Relaxed structures from a DFT study of the reaction La-O-H* + LaCp3 → La-O-La(C5H5)2* + CpH (next cycle's ligand exchange; following O-H* + LaCp3 → O-La(C5H5)2* + CpH and then O-La(C5H5)2* + H2O → O-La(C5H5)(OH)* + CpH and then O-La(C5H5)(OH)* + H2O → O-La(OH)2* + CpH; the grafted La is bonded to two O and two OH of the surface) on α-cristobalite SiO2(101) with 4.9 single silanols per nm²

They can include metastable forms, forms that only their symmetry keeps from distorting, and reference structures, such as a clean host or a free molecule. Many lattices were held, and may come from another functional. Learned potentials proposed many of the starting structures, and made any amorphous part.

A slab (15 C, 32 H, 2 La, 66 O and 32 Si atoms), relaxed in r2SCAN+rVV10 with the first 40 atoms held:
147
Lattice="12.8567 0 0 -2.0524 12.6918 0 0 0 30" pbc="T T F"
H 7.08 2.814 6
H 3.353 5.987 6
H -0.375 9.16 6
H 8.755 12.333 6
H 1.73 0.184 6.474
H 10.859 3.357 6.474
H 7.132 6.53 6.474
H 3.405 9.703 6.474
O 5.86 1.102 7.332
O 2.133 4.275 7.332
O 11.262 7.448 7.332
O 7.535 10.621 7.332
Si 6.589 2.542 7.355
Si 2.862 5.715 7.355
Si -0.866 8.888 7.355
Si 8.264 12.061 7.355
Si 2.254 0.294 7.843
O 9.266 0.518 7.774
Si 11.383 3.467 7.843
O 5.539 3.691 7.774
Si 7.656 6.64 7.843
O 1.812 6.864 7.774
Si 3.929 9.813 7.843
O 10.942 10.037 7.774
O 0 2.816 7.898
O 9.129 5.989 7.898
O 5.402 9.162 7.898
O 1.675 12.335 7.898
Si 5.232 0.017 8.345
O 2.383 1.84 8.29
Si 1.505 3.19 8.345
O 11.512 5.013 8.29
Si 10.634 6.363 8.345
O 7.785 8.186 8.29
Si 6.907 9.536 8.345
O 4.058 11.358 8.29
O 7.806 2.577 8.414
O 4.078 5.75 8.414
O 0.351 8.923 8.414
O 9.48 12.096 8.414
Si 9.106 1.724 8.833
Si 5.381 4.894 8.847
O 10.409 2.674 8.867
O 6.678 5.854 8.861
Si 1.649 8.062 8.855
O 2.951 9.022 8.866
Si 10.777 11.238 8.857
O -0.77 12.186 8.866
O 1.551 3.785 9.847
O 10.672 7.022 9.815
O 6.898 10.178 9.832
O 5.27 0.612 9.85
O 8.879 1.122 10.306
O 5.218 4.293 10.331
O 1.45 7.468 10.344
O 10.546 10.691 10.361
O 9.208 5.345 11.187
Si 4.541 0.417 11.272
O 0.139 2.114 11.3
Si 0.926 3.531 11.317
Si 10.008 6.752 11.255
O 5.437 8.529 11.257
Si 6.245 9.923 11.283
O 1.703 11.692 11.276
O 3.592 1.668 11.584
O -0.112 4.738 11.617
O 8.983 7.952 11.601
O 5.232 11.133 11.67
Si 9.427 1.362 11.802
Si 5.705 4.534 11.856
Si 1.929 7.659 11.881
Si 11.028 10.858 11.899
O 10.862 0.666 11.994
O 7.176 3.905 12.11
O 3.405 7.053 12.107
O -0.366 10.194 12.069
O 9.579 2.925 12.155
O 5.836 6.109 12.185
O 2.021 9.232 12.249
Si 8.726 4.289 12.322
Si 1.169 10.595 12.347
Si 12.376 1.097 12.397
O 11.167 6.732 12.38
Si 4.946 7.444 12.371
O 7.413 9.933 12.404
O -1.698 12.4 12.359
O 5.679 0.386 12.464
O 2.058 3.551 12.47
Si 5.042 12.322 12.732
O 8.334 0.643 12.76
Si 3.421 2.73 12.835
O 4.654 3.797 12.814
Si -0.373 5.86 12.754
O 0.886 6.877 12.839
Si 8.73 9.058 12.756
O 9.992 10.062 12.856
O 12.458 1.867 13.819
O 8.974 4.945 13.794
O 1.406 11.303 13.789
O 5.127 8.06 13.859
H 9.871 4.843 14.149
O 3.44 1.962 14.221
O -0.737 5.146 14.17
H 6.025 8.096 14.213
O 8.377 8.332 14.17
H -0.383 4.259 14.324
H 8.748 7.455 14.327
O 4.762 11.822 14.271
H 11.945 1.507 14.564
H 8.638 2.242 14.662
H 1.135 10.998 14.695
H 7.743 12.494 14.742
H 5.48 11.578 14.876
La 4.707 0.416 15.229
C 9.416 1.925 15.34
C 10.001 0.636 15.401
H 6.56 10.369 15.899
C 10 2.718 16.349
O 1.434 11.6 16.307
C 10.949 0.64 16.455
O 6.32 1.518 16.498
H 9.753 3.75 16.566
H 6.266 2.468 16.657
H 3.991 10.853 16.661
H 9.522 12.499 16.75
C 6.214 10.697 16.875
C 10.945 1.926 17.04
H 1.161 11.14 17.103
C 4.88 10.956 17.274
La 8.344 0.833 17.755
H 11.569 2.251 17.861
C 7.033 10.773 18.024
H 8.1 10.59 18.053
H 7.285 4.073 18.448
C 4.88 11.194 18.666
C 7.597 3.243 19.072
C 6.208 11.069 19.13
H 9.786 3.58 19.271
H 4.009 11.41 19.272
H 5.679 2.183 19.505
C 8.912 2.993 19.514
C 6.75 2.259 19.641
H 6.536 11.176 20.155
C 8.887 1.843 20.334
C 7.545 1.401 20.423
H 9.737 1.403 20.843
H 7.192 0.553 20.993

A slab (15 C, 32 H, 2 La, 66 O and 32 Si atoms), relaxed in r2SCAN+rVV10 with the first 40 atoms held:
147
Lattice="12.8567 0 0 -2.0524 12.6918 0 0 0 30" pbc="T T F"
H 7.08 2.814 6
H 3.353 5.987 6
H -0.375 9.16 6
H 8.755 12.333 6
H 1.73 0.184 6.474
H 10.859 3.357 6.474
H 7.132 6.53 6.474
H 3.405 9.703 6.474
O 5.86 1.102 7.332
O 2.133 4.275 7.332
O 11.262 7.448 7.332
O 7.535 10.621 7.332
Si 6.589 2.542 7.355
Si 2.862 5.715 7.355
Si -0.866 8.888 7.355
Si 8.264 12.061 7.355
Si 2.254 0.294 7.843
O 9.266 0.518 7.774
Si 11.383 3.467 7.843
O 5.539 3.691 7.774
Si 7.656 6.64 7.843
O 1.812 6.864 7.774
Si 3.929 9.813 7.843
O 10.942 10.037 7.774
O 0 2.816 7.898
O 9.129 5.989 7.898
O 5.402 9.162 7.898
O 1.675 12.335 7.898
Si 5.232 0.017 8.345
O 2.383 1.84 8.29
Si 1.505 3.19 8.345
O 11.512 5.013 8.29
Si 10.634 6.363 8.345
O 7.785 8.186 8.29
Si 6.907 9.536 8.345
O 4.058 11.358 8.29
O 7.806 2.577 8.414
O 4.078 5.75 8.414
O 0.351 8.923 8.414
O 9.48 12.096 8.414
Si 9.109 1.719 8.844
Si 10.779 11.238 8.848
O 10.406 2.678 8.865
Si 5.38 4.892 8.85
O 6.678 5.853 8.864
Si 1.648 8.065 8.853
O 2.953 9.019 8.868
O -0.772 12.191 8.866
O 5.295 0.631 9.84
O 1.538 3.83 9.825
O 10.63 7.018 9.821
O 6.894 10.168 9.837
O 8.942 1.103 10.33
O 5.214 4.287 10.335
O 1.421 7.498 10.347
O 10.562 10.656 10.335
O 0.043 2.186 11.217
Si 4.562 0.449 11.259
Si 0.858 3.588 11.265
O 9.132 5.425 11.264
Si 9.964 6.816 11.276
O 5.411 8.584 11.325
Si 6.264 9.954 11.305
O 1.752 11.71 11.271
O 3.576 1.686 11.521
O -0.154 4.807 11.582
O 8.98 8.044 11.627
O 5.266 11.193 11.665
Si 9.431 1.399 11.844
Si 5.655 4.532 11.873
Si 1.914 7.684 11.878
Si 11.076 10.883 11.853
O -0.318 10.227 12.041
O 9.549 2.977 12.116
O 3.378 7.037 12.063
O 10.874 0.76 12.167
O 7.126 3.921 12.175
O 5.772 6.112 12.192
O -1.63 12.454 12.193
O 2.05 9.249 12.275
Si 12.437 1.129 12.361
O 1.988 3.574 12.419
Si 8.682 4.319 12.361
O 11.144 6.789 12.38
Si 4.906 7.461 12.381
O 7.426 9.975 12.422
Si 1.212 10.627 12.357
O 5.703 0.474 12.452
Si -0.403 5.916 12.737
Si 5.047 12.362 12.741
O 8.324 0.71 12.816
Si 3.336 2.729 12.77
O 4.585 3.779 12.813
O 0.87 6.912 12.845
Si 8.775 9.149 12.805
O 10.031 10.164 12.846
O -0.155 1.783 13.83
O 1.427 11.352 13.788
O 8.932 4.857 13.87
O 5.116 8.115 13.853
H 0.765 1.74 14.134
O 3.187 1.913 14.125
H 9.85 5.034 14.126
O -0.768 5.184 14.146
H -0.386 4.313 14.312
O 8.665 8.496 14.274
O 4.748 11.801 14.258
H 6.613 5.13 14.457
H 7.9 7.956 14.504
H 4.942 10.882 14.481
H 5.089 7.483 14.596
H 1.523 10.946 14.711
H 7.178 2.284 15.037
La 4.705 0.565 15.182
H 4.019 5.121 15.2
C 6.203 5.567 15.353
O 6.361 2.142 15.53
C 4.841 5.563 15.752
O 2.075 11.312 16.178
C 6.957 6.207 16.36
H 8.029 6.348 16.353
H 2.959 2.031 16.577
H 9.501 4.331 16.766
H 9.011 1.697 16.892
H 1.926 10.711 16.91
C 4.765 6.195 17.015
La 6.188 3.666 17.442
C 6.069 6.581 17.395
C 3.547 2.23 17.47
C 9.017 3.815 17.584
H 3.865 6.366 17.59
C 8.759 2.428 17.65
H 4.673 0.33 17.948
H 2.76 4.24 17.964
C 4.433 1.365 18.177
C 3.392 3.405 18.229
H 6.336 7.097 18.309
C 8.551 4.402 18.783
C 8.125 2.157 18.879
H 8.616 5.45 19.046
H 7.809 1.183 19.229
C 4.812 2.02 19.364
C 4.175 3.28 19.395
C 7.995 3.378 19.582
H 5.465 1.617 20.125
H 4.25 4.011 20.192
H 7.568 3.504 20.57

A slab (17 H, 1 La, 66 O and 32 Si atoms), relaxed in r2SCAN+rVV10 with the first 40 atoms held:
116
Lattice="12.8567 0 0 -2.0524 12.6918 0 0 0 30" pbc="T T F"
H 7.08 2.814 6
H 3.353 5.987 6
H -0.375 9.16 6
H 8.755 12.333 6
H 1.73 0.184 6.474
H 10.859 3.357 6.474
H 7.132 6.53 6.474
H 3.405 9.703 6.474
O 5.86 1.102 7.332
O 2.133 4.275 7.332
O 11.262 7.448 7.332
O 7.535 10.621 7.332
Si 6.589 2.542 7.355
Si 2.862 5.715 7.355
Si -0.866 8.888 7.355
Si 8.264 12.061 7.355
Si 2.254 0.294 7.843
O 9.266 0.518 7.774
Si 11.383 3.467 7.843
O 5.539 3.691 7.774
Si 7.656 6.64 7.843
O 1.812 6.864 7.774
Si 3.929 9.813 7.843
O 10.942 10.037 7.774
O 0 2.816 7.898
O 9.129 5.989 7.898
O 5.402 9.162 7.898
O 1.675 12.335 7.898
Si 5.232 0.017 8.345
O 2.383 1.84 8.29
Si 1.505 3.19 8.345
O 11.512 5.013 8.29
Si 10.634 6.363 8.345
O 7.785 8.186 8.29
Si 6.907 9.536 8.345
O 4.058 11.358 8.29
O 7.806 2.577 8.414
O 4.078 5.75 8.414
O 0.351 8.923 8.414
O 9.48 12.096 8.414
Si 9.107 1.721 8.849
Si 5.382 4.896 8.846
Si 10.774 11.237 8.848
O 10.409 2.674 8.867
O 6.681 5.856 8.862
Si 1.651 8.064 8.855
O 2.953 9.022 8.864
O -0.774 12.186 8.869
O 5.267 0.624 9.845
O 10.674 7.016 9.817
O 6.912 10.202 9.819
O 1.528 3.772 9.853
O 8.908 1.147 10.348
O 5.225 4.321 10.34
O 1.471 7.471 10.346
O 10.501 10.654 10.329
O 9.245 5.309 11.2
O 5.442 8.543 11.208
Si 4.539 0.433 11.27
O 0.078 2.138 11.34
Si 0.898 3.54 11.323
Si 10.009 6.737 11.252
Si 6.257 9.935 11.263
O 1.693 11.721 11.29
O 3.607 1.7 11.589
O -0.116 4.77 11.624
O 8.958 7.918 11.59
O 5.24 11.135 11.662
Si 11.043 10.8 11.844
Si 9.415 1.355 11.871
Si 5.7 4.575 11.867
Si 1.943 7.709 11.88
O -0.351 10.144 11.948
O 10.861 0.692 12.104
O 7.166 3.944 12.137
O 3.417 7.094 12.137
O 5.842 6.15 12.207
O 2.057 9.278 12.224
O 9.543 2.913 12.27
O -1.674 12.351 12.281
Si 12.412 1.047 12.424
Si 8.719 4.3 12.361
O 11.162 6.756 12.384
Si 4.959 7.492 12.355
O 7.426 9.927 12.382
Si 1.147 10.615 12.376
O 5.691 0.419 12.454
O 2.038 3.567 12.467
Si -0.361 5.909 12.747
Si 8.733 9.039 12.736
Si 5.018 12.299 12.745
O 8.322 0.613 12.823
Si 3.417 2.772 12.828
O 4.63 3.858 12.815
O 0.895 6.923 12.835
O 10.016 10.019 12.831
O 8.964 5.01 13.812
O 5.201 8.184 13.815
O 1.211 11.212 13.848
O -0.248 1.642 13.919
H 9.878 4.976 14.134
H 6.114 8.136 14.139
O 8.371 8.309 14.15
O 3.415 2.024 14.223
O -0.725 5.213 14.178
O 4.682 11.702 14.247
H 8.691 7.405 14.263
H -0.249 4.407 14.408
H 4.964 10.8 14.445
H 0.376 1.158 14.488
H -0.255 11.833 14.737
La 4.305 0.154 15.079
O -0.463 12.553 15.375
H -0.743 12.121 16.189
O 2.354 12.578 17.201
H 2.332 12.545 18.158

A slab (17 H, 1 La, 66 O and 32 Si atoms), relaxed in r2SCAN+rVV10 with the first 40 atoms held:
116
Lattice="12.8567 0 0 -2.0524 12.6918 0 0 0 30" pbc="T T F"
H 7.08 2.814 6
H 3.353 5.987 6
H -0.375 9.16 6
H 8.755 12.333 6
H 1.73 0.184 6.474
H 10.859 3.357 6.474
H 7.132 6.53 6.474
H 3.405 9.703 6.474
O 5.86 1.102 7.332
O 2.133 4.275 7.332
O 11.262 7.448 7.332
O 7.535 10.621 7.332
Si 6.589 2.542 7.355
Si 2.862 5.715 7.355
Si -0.866 8.888 7.355
Si 8.264 12.061 7.355
Si 2.254 0.294 7.843
O 9.266 0.518 7.774
Si 11.383 3.467 7.843
O 5.539 3.691 7.774
Si 7.656 6.64 7.843
O 1.812 6.864 7.774
Si 3.929 9.813 7.843
O 10.942 10.037 7.774
O 0 2.816 7.898
O 9.129 5.989 7.898
O 5.402 9.162 7.898
O 1.675 12.335 7.898
Si 5.232 0.017 8.345
O 2.383 1.84 8.29
Si 1.505 3.19 8.345
O 11.512 5.013 8.29
Si 10.634 6.363 8.345
O 7.785 8.186 8.29
Si 6.907 9.536 8.345
O 4.058 11.358 8.29
O 7.806 2.577 8.414
O 4.078 5.75 8.414
O 0.351 8.923 8.414
O 9.48 12.096 8.414
Si 9.106 1.72 8.849
Si 5.379 4.896 8.841
O 10.408 2.675 8.868
O 6.683 5.85 8.864
Si 1.652 8.062 8.854
O 2.953 9.022 8.864
Si 10.776 11.238 8.851
O -0.774 12.19 8.868
O 5.263 0.632 9.841
O 1.541 3.782 9.847
O 10.673 6.99 9.831
O 6.91 10.209 9.818
O 5.188 4.309 10.324
O 1.483 7.441 10.334
O 10.52 10.675 10.342
O 8.908 1.152 10.351
O 5.493 8.522 11.212
Si 4.551 0.439 11.277
O 0.082 2.166 11.341
Si 0.915 3.565 11.317
O 9.257 5.322 11.286
Si 10.037 6.743 11.284
Si 6.27 9.935 11.268
O 1.708 11.727 11.297
O 3.614 1.703 11.601
O -0.096 4.796 11.612
O 8.997 7.933 11.613
O 5.238 11.114 11.685
Si 5.687 4.545 11.84
Si 9.412 1.337 11.876
Si 1.985 7.696 11.857
Si 11.075 10.821 11.856
O -0.322 10.168 11.961
O 10.871 0.691 12.093
O 7.147 3.864 12.053
O 3.458 7.076 12.106
O 5.882 6.114 12.184
O 2.093 9.269 12.156
O 9.529 2.894 12.305
Si 5.001 7.461 12.344
O -1.669 12.375 12.31
O 5.714 0.435 12.441
Si 12.416 1.068 12.408
Si 8.676 4.265 12.354
O 11.193 6.754 12.412
O 7.451 9.947 12.375
Si 1.194 10.604 12.384
O 2.041 3.567 12.469
Si 8.76 9.07 12.743
O 8.34 0.581 12.829
Si 3.418 2.767 12.846
O 4.632 3.857 12.82
Si -0.311 5.919 12.76
O 0.947 6.923 12.832
O 10.045 10.042 12.842
Si 5.012 12.288 12.763
O 8.87 4.989 13.819
O 5.239 8.123 13.815
O -0.22 1.609 13.934
O 1.306 11.137 13.866
H -0.149 2.56 14.083
H 6.157 8.118 14.125
O 3.403 2.042 14.245
O -0.525 5.177 14.197
O 8.383 8.354 14.161
H 8.797 7.499 14.327
O 4.661 11.723 14.266
H 11.421 5.175 14.507
H 4.985 10.854 14.526
H 8.432 4.562 14.561
H -0.461 11.835 14.85
H 1.079 0.578 15.065
La 4.211 0.129 15.153
O -0.42 12.579 15.471
O 4.766 0.041 17.223
H 2.794 12.661 18.174

A slab (10 C, 26 H, 2 La, 66 O and 32 Si atoms), relaxed in r2SCAN+rVV10 with the first 40 atoms held:
136
Lattice="12.8567 0 0 -2.0524 12.6918 0 0 0 30" pbc="T T F"
H 7.08 2.814 6
H 3.353 5.987 6
H -0.375 9.16 6
H 8.755 12.333 6
H 1.73 0.184 6.474
H 10.859 3.357 6.474
H 7.132 6.53 6.474
H 3.405 9.703 6.474
O 5.86 1.102 7.332
O 2.133 4.275 7.332
O 11.262 7.448 7.332
O 7.535 10.621 7.332
Si 6.589 2.542 7.355
Si 2.862 5.715 7.355
Si -0.866 8.888 7.355
Si 8.264 12.061 7.355
Si 2.254 0.294 7.843
O 9.266 0.518 7.774
Si 11.383 3.467 7.843
O 5.539 3.691 7.774
Si 7.656 6.64 7.843
O 1.812 6.864 7.774
Si 3.929 9.813 7.843
O 10.942 10.037 7.774
O 0 2.816 7.898
O 9.129 5.989 7.898
O 5.402 9.162 7.898
O 1.675 12.335 7.898
Si 5.232 0.017 8.345
O 2.383 1.84 8.29
Si 1.505 3.19 8.345
O 11.512 5.013 8.29
Si 10.634 6.363 8.345
O 7.785 8.186 8.29
Si 6.907 9.536 8.345
O 4.058 11.358 8.29
O 7.806 2.577 8.414
O 4.078 5.75 8.414
O 0.351 8.923 8.414
O 9.48 12.096 8.414
Si 9.102 1.721 8.838
Si 5.386 4.898 8.846
O 10.409 2.67 8.87
O 6.681 5.858 8.863
Si 1.65 8.065 8.861
O 2.955 9.018 8.863
Si 10.777 11.236 8.858
O -0.776 12.193 8.864
O 5.264 0.625 9.846
O 10.629 7.015 9.814
O 6.948 10.194 9.814
O 1.52 3.784 9.854
O 8.834 1.138 10.316
O 10.553 10.662 10.348
O 5.265 4.325 10.351
O 1.473 7.489 10.362
O 9.234 5.299 11.245
O 5.47 8.511 11.183
Si 6.273 9.912 11.24
Si 4.576 0.386 11.285
O 0.091 2.143 11.335
Si 0.905 3.545 11.333
Si 9.984 6.742 11.26
O 1.722 11.684 11.285
O 8.934 7.912 11.627
O 5.233 11.104 11.585
O 3.652 1.651 11.654
O -0.107 4.76 11.687
Si 9.407 1.302 11.812
O 10.859 0.629 11.911
Si 5.727 4.581 11.879
Si 1.95 7.719 11.9
Si 11.072 10.818 11.88
O -0.322 10.178 12.036
O 3.428 7.091 12.135
O 9.552 2.856 12.236
O 7.175 3.916 12.223
O 5.86 6.148 12.24
O 11.174 6.78 12.342
Si 4.971 7.494 12.349
O 2.063 9.274 12.283
O -1.679 12.376 12.305
O 5.751 0.37 12.445
Si 12.362 1.035 12.367
Si 8.754 4.256 12.393
O 7.417 9.933 12.378
O 2.066 3.537 12.459
Si 1.185 10.643 12.453
Si 5.068 12.224 12.723
O 8.372 0.537 12.798
Si 3.444 2.757 12.839
O 4.65 3.86 12.822
Si -0.373 5.936 12.777
Si 8.729 9.061 12.755
O 10.02 10.023 12.828
O 0.915 6.91 12.858
O 5.199 8.222 13.797
O 12.409 1.573 13.896
H 6.59 2.46 13.9
O 9.024 4.885 13.865
O 1.344 11.295 13.882
H 11.975 2.405 14.111
H 9.949 4.961 14.154
O -0.838 5.307 14.201
H 6.096 8.148 14.162
O 8.324 8.394 14.184
H 4.928 10.559 14.221
O 4.811 11.521 14.19
O 3.485 2.113 14.294
H 8.814 7.632 14.51
O 6.506 1.943 14.715
H 1.071 3.22 14.781
H -0.179 5.052 14.879
H 6.54 5.215 14.897
La 4.604 0.153 15.09
H 1.949 5.77 15.054
H 6.672 2.577 15.439
C 1.213 3.752 15.71
C 1.701 5.083 15.857
C 6.21 5.101 15.923
H 4.685 6.707 16.133
La 3.868 3.379 16.51
C 5.255 5.902 16.582
H 7.577 3.514 16.724
O 4.313 1.267 16.849
C 6.723 4.171 16.862
C 1.073 3.194 16.997
H 0.733 2.19 17.216
C 1.849 5.335 17.237
H 2.195 6.26 17.677
C 1.482 4.167 17.938
C 5.179 5.472 17.929
C 6.077 4.398 18.099
H 4.548 5.897 18.698
H 6.268 3.864 19.021
H 1.474 4.05 19.015

A slab (10 C, 26 H, 2 La, 66 O and 32 Si atoms), relaxed in r2SCAN+rVV10 with the first 40 atoms held:
136
Lattice="12.8567 0 0 -2.0524 12.6918 0 0 0 30" pbc="T T F"
H 7.08 2.814 6
H 3.353 5.987 6
H -0.375 9.16 6
H 8.755 12.333 6
H 1.73 0.184 6.474
H 10.859 3.357 6.474
H 7.132 6.53 6.474
H 3.405 9.703 6.474
O 5.86 1.102 7.332
O 2.133 4.275 7.332
O 11.262 7.448 7.332
O 7.535 10.621 7.332
Si 6.589 2.542 7.355
Si 2.862 5.715 7.355
Si -0.866 8.888 7.355
Si 8.264 12.061 7.355
Si 2.254 0.294 7.843
O 9.266 0.518 7.774
Si 11.383 3.467 7.843
O 5.539 3.691 7.774
Si 7.656 6.64 7.843
O 1.812 6.864 7.774
Si 3.929 9.813 7.843
O 10.942 10.037 7.774
O 0 2.816 7.898
O 9.129 5.989 7.898
O 5.402 9.162 7.898
O 1.675 12.335 7.898
Si 5.232 0.017 8.345
O 2.383 1.84 8.29
Si 1.505 3.19 8.345
O 11.512 5.013 8.29
Si 10.634 6.363 8.345
O 7.785 8.186 8.29
Si 6.907 9.536 8.345
O 4.058 11.358 8.29
O 7.806 2.577 8.414
O 4.078 5.75 8.414
O 0.351 8.923 8.414
O 9.48 12.096 8.414
Si 9.108 1.722 8.845
Si 5.378 4.894 8.849
Si 10.776 11.237 8.847
O 10.41 2.675 8.867
O 6.681 5.85 8.865
Si 1.645 8.064 8.851
O 2.955 9.015 8.868
O -0.771 12.187 8.867
O 1.561 3.814 9.832
O 10.657 7.003 9.826
O 6.939 10.151 9.839
O 5.271 0.622 9.853
O 8.919 1.135 10.338
O 5.189 4.308 10.337
O 1.406 7.483 10.337
O 10.529 10.658 10.33
O 0.174 2.067 11.201
O 9.281 5.286 11.243
Si 4.622 0.323 11.3
Si 0.932 3.498 11.282
Si 10.044 6.715 11.289
O 5.573 8.436 11.291
Si 6.352 9.849 11.306
O 1.862 11.565 11.251
O 3.587 1.478 11.72
O -0.123 4.664 11.65
O 9.01 7.89 11.684
O 5.303 11.032 11.686
Si 9.473 1.328 11.845
Si -1.74 10.801 11.83
Si 5.707 4.461 11.862
O 3.445 6.981 11.921
Si 1.962 7.611 11.851
O -0.278 10.125 11.887
O 10.934 0.675 12.025
O 7.192 3.847 12.031
Si 12.481 1.034 12.327
O 9.59 2.879 12.261
O 5.802 6.01 12.319
O 2.078 9.153 12.321
Si 1.223 10.525 12.331
O -1.582 12.353 12.257
O 2.085 3.499 12.417
Si 8.722 4.242 12.354
O 11.238 6.712 12.378
Si 4.95 7.384 12.355
O 7.519 9.89 12.416
O 5.798 0.338 12.458
Si 5.133 12.218 12.747
O 8.421 0.548 12.805
O 4.702 3.627 12.799
Si -0.328 5.821 12.764
O 0.976 6.779 12.827
Si 8.849 9.043 12.819
O 10.118 10.038 12.837
Si 3.403 2.647 12.854
O -0.235 1.732 13.791
O 8.819 4.897 13.837
O 5.055 8.111 13.807
O 1.282 11.266 13.756
H 3.165 5.524 13.983
H 9.702 5.015 14.21
O -0.671 5.156 14.209
H 0.584 1.586 14.281
O 3.26 2.037 14.321
O 8.727 8.428 14.306
O 4.879 11.644 14.271
H -0.301 4.283 14.388
H 8.134 7.682 14.436
H 5.08 10.714 14.44
H 4.764 7.553 14.55
H 1.344 10.867 14.725
C 3.436 5.653 15.022
H 5.616 5.131 15.066
La 4.77 0.275 15.253
C 4.724 5.452 15.592
H 1.502 6.265 15.936
H -0.342 2.874 16.084
C 2.555 6.04 16.057
O 1.826 11.045 16.097
H 0.954 0.513 16.224
La 3.18 3.253 16.545
O 4.783 1.749 16.694
C 0.381 2.591 16.839
H 1.433 10.561 16.825
C 1.05 1.341 16.919
C 4.623 5.703 16.979
C 3.284 6.059 17.265
H 5.434 5.641 17.694
C 0.717 3.339 17.986
C 1.796 1.323 18.115
H 0.351 4.329 18.228
H 2.893 6.323 18.24
H 2.419 0.51 18.463
C 1.6 2.562 18.77
H 2.026 2.85 19.724

A slab (10 C, 26 H, 2 La, 66 O and 32 Si atoms), relaxed in r2SCAN+rVV10 with the first 40 atoms held:
136
Lattice="12.8567 0 0 -2.0524 12.6918 0 0 0 30" pbc="T T F"
H 7.08 2.814 6
H 3.353 5.987 6
H -0.375 9.16 6
H 8.755 12.333 6
H 1.73 0.184 6.474
H 10.859 3.357 6.474
H 7.132 6.53 6.474
H 3.405 9.703 6.474
O 5.86 1.102 7.332
O 2.133 4.275 7.332
O 11.262 7.448 7.332
O 7.535 10.621 7.332
Si 6.589 2.542 7.355
Si 2.862 5.715 7.355
Si -0.866 8.888 7.355
Si 8.264 12.061 7.355
Si 2.254 0.294 7.843
O 9.266 0.518 7.774
Si 11.383 3.467 7.843
O 5.539 3.691 7.774
Si 7.656 6.64 7.843
O 1.812 6.864 7.774
Si 3.929 9.813 7.843
O 10.942 10.037 7.774
O 0 2.816 7.898
O 9.129 5.989 7.898
O 5.402 9.162 7.898
O 1.675 12.335 7.898
Si 5.232 0.017 8.345
O 2.383 1.84 8.29
Si 1.505 3.19 8.345
O 11.512 5.013 8.29
Si 10.634 6.363 8.345
O 7.785 8.186 8.29
Si 6.907 9.536 8.345
O 4.058 11.358 8.29
O 7.806 2.577 8.414
O 4.078 5.75 8.414
O 0.351 8.923 8.414
O 9.48 12.096 8.414
Si 5.38 4.895 8.845
Si 1.655 8.071 8.843
Si 9.103 1.716 8.857
O 10.407 2.672 8.868
O 6.681 5.85 8.867
O 2.957 9.024 8.864
Si 10.778 11.236 8.855
O -0.777 12.192 8.865
O 5.275 0.666 9.82
O 1.483 3.797 9.849
O 10.694 6.987 9.828
O 6.911 10.202 9.818
O 5.19 4.325 10.346
O 1.499 7.48 10.335
O 10.557 10.64 10.338
O 8.888 1.143 10.356
Si 4.54 0.451 11.235
O 9.209 5.316 11.22
O 5.477 8.546 11.237
O 1.666 11.753 11.202
Si 0.859 3.577 11.327
Si 10.005 6.731 11.255
Si 6.266 9.964 11.272
O 0.054 2.169 11.352
O 8.974 7.941 11.54
O 3.599 1.719 11.554
O -0.142 4.802 11.687
O 5.25 11.151 11.663
Si 9.359 1.328 11.896
Si 5.671 4.556 11.868
Si 1.959 7.776 11.856
Si 11.07 10.829 11.867
O -0.315 10.208 12.05
O 10.816 0.685 12.124
O 7.135 3.927 12.144
O 5.807 6.125 12.232
O 3.419 7.139 12.171
O 2.101 9.342 12.183
O -1.702 12.394 12.246
O 9.496 2.895 12.286
O 5.679 0.416 12.408
Si 12.362 1.069 12.421
O 2.038 3.607 12.435
Si 8.693 4.289 12.363
O 11.126 6.732 12.418
Si 4.971 7.496 12.356
O 7.45 9.944 12.374
Si 1.205 10.695 12.371
Si 8.756 9.049 12.702
Si 3.368 2.75 12.809
Si -0.34 5.976 12.787
O 0.883 7.028 12.795
O 10.038 10.02 12.828
Si 4.967 12.234 12.839
O 8.263 0.613 12.864
O 4.648 3.793 12.857
O 8.896 4.977 13.831
O 5.262 8.159 13.842
O 1.435 11.328 13.807
O 12.475 1.64 13.932
H 6.21 8.193 14.078
O 8.365 8.269 14.083
H 0.488 1.914 14.243
O 3.276 1.989 14.193
H 5.936 2.892 14.22
H 9.763 4.863 14.241
H 8.756 7.397 14.223
O -0.523 5.361 14.278
O 4.573 11.639 14.264
H 7.2 2.018 14.367
H 2.827 6.633 14.648
O 6.334 2.19 14.764
La 4.588 0.239 14.928
H 0.961 8.576 14.869
H 0.076 5.693 14.957
H 7.477 10.359 15.369
C 2.61 7.218 15.533
C 1.627 8.232 15.649
La 4.148 9.626 15.847
C 6.905 10.094 16.247
H 7.082 7.868 16.321
C 6.685 8.784 16.74
C 3.261 7.096 16.78
O 2.93 11.588 16.761
H 4.059 6.402 17.013
C 1.669 8.722 16.973
H 6.212 12.072 16.987
C 6.251 10.997 17.107
H 1.022 9.49 17.377
H 2.613 11.406 17.649
C 2.676 8.024 17.672
C 5.9 8.884 17.908
C 5.624 10.251 18.132
H 5.576 8.06 18.528
H 2.941 8.161 18.713
H 5.048 10.659 18.954
